According to RPBE ΔSCF on r2SCAN+rVV10 geometries, a surface Ti atom (bonded to 10 Si; 2.2 Å below the surface's top heavy atom; one of 4 alike) of bare C54-TiSi2(001) (remark: its lab check passed, but had no case like this; the thin slab distorts; the surface is metastable, as it has a lower form) has a XPS chemical shift of Ti 2p3/2 from the substrate component of 0.01 eV.